Calculated properties

Calculations on a freestanding (101)-oriented nonpolar Pbcn HfO₂ thin film with a thickness of 5 cation layers (orientation given in the axes of a 4.9 × 5.7 × 5.2 Å cell, both faces clean) with r²SCAN+rVV10 (remark: not checked against measurements) yield a surface stress along the 5.71 Å cell edge (tensile positive) of 1.80 N/m, a tension-positive surface stress at right angles to the cell's 5.71 Å side of 5.45 N/m and an absolute value of the shear surface stress τxy with x parallel to the 5.71 Å lattice vector of 0.00 N/m.